Calculated properties

| crystal | symmetry | case | theory | remark | result |
|---|---|---|---|---|---|
| formation of cyclo[CCH2CHCHCCHCHCH]* and H* from cyclo[CCH2CHCHCCH2CHCH]* on the Rh(100) facet | - | - | harmonic transition-state theory on optB88-vdW//rev-vdW-DF2 | the same calculation in rev-vdW-DF2 missed its lab check on barriers | log10 of the forward rate constant in s⁻¹ (200 °C) 7.8; log10 of the forward rate constant in s⁻¹ (300 °C) 8.7; log10 of the forward rate constant in s⁻¹ (400 °C) 9.4; log10 of the backward rate constant in s⁻¹ (300 °C, per site at unit coverages) 6.9 |
| amorphous ternary oxide containing indium and gallium in a mole ratio of 1 to 5 | - | Ga atom (bonded to 5 O; 3.91 Å from the defect) at an O vacancy with one H 2.8 Å away (charge -1; as H on metal; the missing O was bonded to 3 Ga; the metals nearest to the vacant site are Ga at 1.5 Å, Ga at 1.7 Å, Ga at 2.2 Å, Ga at 3.2 Å and Ga at 3.3 Å) | LAK on r2SCAN geometries | such values missed their lab check; a learned potential made the glass; metals trap two of the electrons, and in HSE06 such forms are almost never as stable as charge +1 | quadrupole coupling C_Q of ⁷¹Ga 8.9 MHz |
| Ni_2 on OH-covered monoclinic HfO2(-111) (terminal OH: 2.3 nm⁻², bridging OH: 2.3 nm⁻²) | - | putative global minimum, unreacted with the surface | HSE06+D3(BJ)//r2SCAN+rVV10 | the same calculation in r2SCAN+rVV10 missed its lab check | binding energy per atom against isolated adatoms (positive if bound) 0.35 eV; energy to detach one atom as an isolated adatom 0.70 eV; binding energy per atom against free atoms (positive if bound) 2.36 eV |
| α-cristobalite SiO2(101) slab bearing 4.9 single silanols (≡Si-OH) per square nanometer of surface | - | band of the O-H stretch of weakly hydrogen-bonded OH bonded to Si (the higher in wavenumber of 2 such; one mode per cell) at the reacting site after the step O-MoOCl3* + NH3 → O-MoOCl2(NH2)* + HCl (earlier: MoOCl4 binds at O-H and loses Cl as HCl), computational cell 1.6 nm² in area | r2SCAN+rVV10 | not checked against measurements; the product may have lower forms | infrared intensity (per cell, field normal to the surface) 4.0 km/mol |
| amorphous In-Ga-Zn oxide (In:Ga:Zn = 2:1:1) | - | O atom (bonded to 4 In at 2.09 to 2.53 Å), defect-free, quenched sample 8 | r²SCAN | such values missed their lab check; a learned potential made the glass | quadrupole coupling C_Q of ¹⁷O -3.17 MHz; field-gradient asymmetry η 0.67 |
| one Ta atom adsorbed on the Cu(111) slab with an applied equibiaxial tensile strain of 1.5% | - | - | RPBE | not checked against measurements | hopping diffusion barrier in the easiest direction 0.044 eV |
| F-43m AlSb containing 5.4×10²⁰ cm⁻³ of Si_Sb defects (3.12% of Sb sites) | - | neutral dopants in a periodic supercell, lattice constants fixed at the undoped r2SCAN+rVV10 values, without SOC | LAK on r2SCAN geometries | not checked against measurements | Fermi level below the valence band edge (undoped host with as many holes in jellium) 0.180 eV |
| Cu at the Rh(111)/β-Si3N4(0001) coincidence interface | - | solute coverage 1 atom per 1.56 nm², 25:3 coincidence cell, 30° rotation, Si3N4 strained 2% and 2% | r²SCAN | this method missed its lab check; an idealized interface, with no sites tried inside the Si3N4; the host has moments that may be an artifact; the fracture surfaces are metastable; includes a transfer of charge that parted faces wouldn't have | Rice-Wang change in the work of separation per solute atom (negative if embrittling) (solute on the Si3N4 fracture surface) 0.71 eV; change in the work of separation per area (solute on the Si3N4 fracture surface) 0.07 J/m² |
| amorphous In-Ga-Zn oxide (In:Ga:Zn = 1:4:1) | - | O atom (bonded to 3 Ga; 2.89 Å from the defect) at an O vacancy (charge +2; the missing O was bonded to 3 Ga; nearest metals Ga at 2.4 Å, Ga at 2.8 Å, Ga at 2.9 Å, Ga at 3.2 Å and Ga at 3.3 Å) | LAK on r2SCAN geometries | such values missed their lab check; a learned potential made the glass; includes a lasting rearrangement of the glass | quadrupole coupling C_Q of ¹⁷O 4.56 MHz |
| Ge–H bond oxidation in Ge(GeH3)(OH)2-H (germanium cluster model) by aqueous H2O2 | - | stepwise oxidation mechanism, 3 additional explicit waters, etchant concentration 1 mol/L | PBE0-D3(BJ)/SMD//B3LYP-D4 | this method missed its lab check; the change with temperature is unreliable; ωB97M-V's barriers for Ge and SiGe are far above those from measured etch rates | log10 of the Eyring rate per bond in s⁻¹ (80 °C, 1 mol/L of etchant) -8.3 |
| interstitial O near the interface of Al2O3 on Al0.25Ga0.75N(0001) | - | 5.4 Å into the Al0.25Ga0.75N from interface 2, the N face, (000-1), of Al0.25Ga0.75N against Al2O3, bonded to 2 Al + 2 Ga at charge +2, bonded to 2 Al + 1 N at charge 0, Fermi level at the VBM of Al0.25Ga0.75N, against O2 molecules | HSE | one site in one model; includes a wider rearrangement of the stack; the defect moves or rebonds away from this site; not checked against measurements | formation energy (charge +2) -1.76 eV; formation energy (charge +1) -0.28 eV |
| Al diffusion along the Σ17 (530)[001] symmetric tilt grain boundary in bcc Mo | - | - | RPBE | the same calculation in r2SCAN missed its lab check | activation energy including any defect formation (along [001]) 2.27 eV; activation energy including any defect formation (along [3-50]) 2.67 eV |
| amorphous 5:1:3 indium-gallium-zinc oxide | - | Zn atom (bonded to 5 O; to 4 O without the defect; 2.87 Å from the defect) at an O vacancy with one H 3.8 Å away (charge -1; as H on metal; the missing O was bonded to 1 Ga and 2 Zn; the metals nearest to the vacant site are In at 1.6 Å, In at 1.8 Å, Zn at 1.9 Å, Zn at 3.5 Å and In at 3.6 Å) | HSE06 on r2SCAN geometries | such values missed their lab check; a learned potential made the glass; it may ionize in a larger cell; metals trap two of the electrons, and in HSE06 such forms are almost never as stable as charge +1 | quadrupole coupling C_Q of ⁶⁷Zn 17.6 MHz |
| gaseous ScCp2(SH) | - | name: bis(cyclopentadienyl)(sulfanyl)scandium | G0W0@ωB97X-D3(BJ)//ωB97X-D3(BJ) | not checked against measurements | binding energy of occupied level 7 (counted from the highest, with levels of like energy grouped) 13.1 eV; binding energy of occupied level 8 (counted from the highest, with levels of like energy grouped) 13.3 eV; binding energy of occupied level 9 (counted from the highest, with levels of like energy grouped) 13.8 eV; binding energy of occupied level 10 (counted from the highest, with levels of like energy grouped) 13.9 eV; binding energy of occupied level 11 (counted from the highest, with levels of like energy grouped) 17.7 eV; binding energy of occupied level 12 (counted from the highest, with levels of like energy grouped) 18.2 eV |
| HfN | #225 | random distribution of Ru on the Hf sublattice, 2.9 defects per 100 lattice sites, i.e. 6% of the Hf sublattice, static lattice, directionally averaged | r2SCAN + Kubo-Greenwood on PBEsol geometries | over 15% unsure, as the sampled cells differ; many defects may have changed form on relaxing | residual resistivity 38.2 μΩ cm; residual resistivity per defect concentration 13 μΩ cm per % of sites |
| interstitial H near the interface of ZrO2/SiO2 on Si(001) | - | 1.0 Å into the amorphous ZrO2 from interface 3, the second interface of SiO2 with ZrO2, bonded to 1 O at charge +1, bonded to 2 Zr at charge -1 | TASK | one site in one model; one charge is only metastable; the H stays a proton, with its electrons on the stack's own atoms; not converged with the cell's size; its depth differs with its charge; the same calculation in HSE06 missed its lab check | transition level above valence band of Si (0/-1) -1.54 eV |
| clean (10-10) surface of wurtzite ZnO | - | surface Zn atom (bonded to H and 2 O; 0.3 Å above the adsorbate-free surface's top heavy atom) beside reacted SiH4 (split into SiH3 (on O) and H (on Zn)), surface coverage 0.75 nm⁻² | HSE06 ΔSCF on r2SCAN+rVV10 geometries | its lab check passed, but had no case like this; its calibration, in a metal, may not carry over; other products may be lower | core-level Zn 2p3/2 binding energy (from the vacuum level of the adsorbate-free surface, calibrated to one measured line) 1026.65 eV |
| ZrN | #225 | Mg at an interstitial site (Mg(i)) | r²SCAN | - | Bader charge of Mg 1.61 e; magnetic moment of Mg 0 μB; relaxation volume 17.2 Å³; shortest Mg-N distance 1.97 Å; shortest Mg-Zr distance 2.38 Å |
| polar o-HfO2 co-doped on the cation sublattice with Y (12.5%) and Mo (6.25%) | - | stress-free, Hf26Y4Mo2O64 SQS supercell, one configuration | DFT-LDA | not checked against measurements | lattice constant a 5.215 Å; lattice constant b 5.010 Å; lattice constant c 5.028 Å |
| the gas-phase abstraction Cu(P(CH3)3)(acac) + CH3 → Cu(P(CH2)(CH3)2)(acac) + CH4 | - | acac: acetylacetonate | ωB97X-D3(BJ) | - | activation entropy at 298 K and 1 bar (from separated reactants, doublet path) -143.9 J/(mol K); zero-point contribution to the activation enthalpy (from separated reactants, doublet path) -2.3 kJ/mol |
| amorphous Ga2O3 | - | O atom (of a hydroxyl; neighbours Ga at 1.83 Å (which has 4 O), Ga at 1.94 Å (4 O); H at 1.006 Å; 1.01 Å from the defect) at interstitial H (charge +1; as a hydroxyl; nearest metals Ga at 2.3 Å, Ga at 2.4 Å, Ga at 2.4 Å, Ga at 2.5 Å and Ga at 2.9 Å) | r²SCAN | such values missed their lab check; a learned potential made the glass | quadrupole coupling C_Q of ¹⁷O 6.45 MHz; field-gradient asymmetry η 0.21 |
| bulk solid phase of LaCl3 | P63/m | etch reaction LaCl3(s) + 2 H(Me2amd)(g) → LaCl(Me2amd)2(g) + 2 HCl(g) (Me2amd = N,N'-dimethylacetamidinate) | ωB97M-V//r2SCAN+rVV10 | only r2SCAN+rVV10 has a lab check's verdict | overall reaction energy per atom removed 4.47 eV |
| 4H-SiC | - | Pt at an interstitial site (Pt(i)), 4H polytype, charge +1, spin 1/2, about C1 symmetry, nucleus: Pt with 3 C at 1.93 to 2.18 Å and 4 Si at 2.14 to 2.53 Å, part of the defect, 1.93 Å from the atom with the most spin | HSE | transition-metal guests' couplings missed their lab check; much of the isotropic part may be the PAW potential's error; the orbital term is left out, and may be large | isotropic ¹⁹⁵Pt hyperfine coupling a -413 MHz |
| amorphous 3:1:2 indium-gallium-zinc oxide | - | O atom (bonded to 1 In, 1 Ga and 2 Zn; 2.67 Å from the defect) at interstitial H (charge -1; as H on metal; nearest metals In at 1.8 Å, Zn at 2.0 Å, Ga at 2.7 Å, In at 2.8 Å and Zn at 2.9 Å) | HSE06 on r2SCAN geometries | such values missed their lab check; a learned potential made the glass; usually not the lowest form at this charge; includes a lasting rearrangement of the glass | quadrupole coupling C_Q of ¹⁷O 2.14 MHz |
| m-ZrO2 | - | Hf–O complex (Hf(Zr)–O(i)), charge -1, spin 1/2, about C1 symmetry, nucleus: O with 1 O at 2.04 Å, 1 Hf at 2.08 Å and 2 Zr at 2.15 to 2.21 Å, 2.04 Å from the atom with the most spin | PBEsol on HSE06 geometries | this charge is never the stable one | isotropic ¹⁷O hyperfine coupling a -36.4 MHz; axial ¹⁷O hyperfine coupling b (A∥ = a + 2b) -60.8 MHz; quadrupole coupling eQVzz/h of ¹⁷O -3.92 MHz; net spin on the atom (in its Voronoi cell) 0.379 electrons |
| SiH2I adsorbed on Si-terminated NiSi2(111) precovered with 8.7 Cl per nm² | - | 1.15 nm² cell | r2SCAN+rVV10//rev-vdW-DF2 | the same calculation in rev-vdW-DF2 missed its lab check on clean surfaces; the surface itself rearranges; an adsorbed state may be short-lived | formation energy (against SiH4(g), HI(g) and H2(g)) -0.08 eV; change in adsorption energy from the clean surface (positive if weaker) 1.61 eV |
| ordered Hf0.5Zr0.5O2 | #7 | Sc–H complex (Sc(Hf)–H(i)), spin magnetic moments of 1 and 0 μB in charge states +1 and 0, respectively, metastable in charge state +1 | HSE | from an extrapolated curve; such values missed their lab check | relaxation energy (charge +1, from the geometry of charge 0) 1.04 eV; Huang Rhys factor (charge +1, from the geometry of charge 0) 27 |
| IrAl | Pm-3m | Si migration by the vacancy mechanism, on Ir's site, paired with a vacancy of Ir | optB86b-vdW on r2SCAN geometries | not checked against measurements; an upper bound; activation energies built on it missed their lab check | migration barrier (in all three dimensions) 3.65 eV; top of the highest hop in which the guest moves (above the lowest guest-vacancy pair) 0.81 eV |
| TiN(001)/a-SiO2/TiN(001) stack with 1.7 extra O atoms per nm² | - | Ti atom (bonded to 5 N at 2.02 to 2.14 Å and 1 H at 2.08 Å; bonded to the added H; in the electrode's outer plane) at H on O's site (2.0 Å into the amorphous SiO2 from the electrode's outer plane) in a stack | PBEsol ΔSCF on r2SCAN geometries | atoms' shifts narrowly missed their lab check; one small model of the interface | core-level Ti 2p binding-energy shift (relative to the same atom without the defect) 0.06 eV; initial-state part of the Ti 2p shift (relative to the same atom without the defect) 0.04 eV; final-state (screening) part of the Ti 2p shift (relative to the same atom without the defect) 0.02 eV |
| diamond (C) | - | substitutional Cd atom (CdC), net magnetization 3 μB (q = +1), 2 μB (q = 0) | r²SCAN | - | mass-weighted displacement ΔQ between the charge states (+1/0) 0.61 amu^½ Å; largest displacement of an atom between the charge states (+1/0) 0.04 Å |
| elementary step Mo(NH2)I4* → MoI4* + NH2* on the Mo/N termination of β-Mo2N(001) | - | - | harmonic transition-state theory on rev-vdW-DF2 | this method missed its lab check on barriers; close to its periodic image, so may depend on the cell's size; only an estimate, as no saddle converged; a reactant or product has no intact minimum; further bonds break past the saddle | log10 of the forward rate constant in s⁻¹ (200 °C) 6.0; log10 of the forward rate constant in s⁻¹ (300 °C) 7.3; log10 of the forward rate constant in s⁻¹ (400 °C) 8.3 |
| gaseous MgMeCl | - | name: chloro(methyl)magnesium | binary-encounter-Bethe (BEB) theory on Hartree-Fock orbitals with an ωB97M-V threshold | this method missed its lab check | peak total electron-impact ionization cross section 9.15 Å² |